Calculated properties

Compound, Space group, System, Theory, Result, experiment
Ag6Pb3ZnFe2S12, I-4, -, r²SCAN, density 5.30 g/cm³; energy above competing phases 98 meV/atom; cohesive energy 3.32 eV/atom; states at Fermi level 0.19 per eV per atom, -
ScSbSe3, P21/m, -, r2SCAN+D4, density 5.06 g/cm³; energy above competing phases 26 meV/atom, -
cubic perovskite strontium metasilicate, -, -, r²SCAN, density 5.55 g/cm³; energy above competing phases 278 meV/atom; cohesive energy 5.99 eV/atom, "SrSiO3 (monoclinic, C2/c): density 3.65 g/cm³"
ilmenite-type manganese titanate, -, -, r²SCAN, density 4.66 g/cm³; energy above competing phases -34 meV/atom; cohesive energy 6.11 eV/atom, density 4.55 g/cm³
Nb5N4, I4/m, -, r²SCAN, density 8.28 g/cm³; energy above competing phases 115 meV/atom; cohesive energy 6.83 eV/atom; states at Fermi level 0.47 per eV per atom, -
W2O3I4, C2/m, -, r2SCAN+D4, density 6.37 g/cm³; energy above competing phases 38 meV/atom; states at Fermi level 0.34 per eV per atom, -
PbLa2S4, I-42d, -, r2SCAN+rVV10, density 6.03 g/cm³; energy above competing phases 4 meV/atom; cohesive energy 5.41 eV/atom, -
MnCo3Ge2, P-3m1, no spin, r²SCAN, density 9.33 g/cm³; cohesive energy 3.98 eV/atom; states at Fermi level 1.20 per eV per atom, -
BaPdCuAl5, Imm2, -, r²SCAN, density 4.76 g/cm³; energy above competing phases -3 meV/atom; cohesive energy 3.97 eV/atom; states at Fermi level 0.29 per eV per atom, -
In2SbP, R3m, -, r²SCAN, density 5.23 g/cm³; energy above competing phases 65 meV/atom; cohesive energy 2.93 eV/atom; states at Fermi level 0.02 per eV per atom, -
brown phase BaNd2CuO5, -, -, r²SCAN, density 7.19 g/cm³; energy above competing phases -25 meV/atom, -
YPt2In, P6_3/mmc, -, r²SCAN, density 12.22 g/cm³; energy above competing phases -26 meV/atom; cohesive energy 5.54 eV/atom; states at Fermi level 0.56 per eV per atom, -
Ca3Ru4Ge4, I-43m, -, r²SCAN, density 6.27 g/cm³; energy above competing phases 24 meV/atom; cohesive energy 4.82 eV/atom; states at Fermi level 0.34 per eV per atom, -
Ag3AsSe4, Pmn21, -, r²SCAN, density 5.86 g/cm³; energy above competing phases 24 meV/atom; cohesive energy 2.81 eV/atom, -
TlCu4Se3, P4/mmm, -, r²SCAN, density 7.44 g/cm³; energy above competing phases 18 meV/atom; cohesive energy 3.40 eV/atom; states at Fermi level 0.35 per eV per atom, -
rutile GeO2, P42/mnm, -, r²SCAN, density 6.22 g/cm³; energy above competing phases -472 meV/atom; cohesive energy 5.00 eV/atom, "density 6.239 g/cm³ (tetragonal, 298 K), cohesive energy 340.9 kcal/mol (rutile)"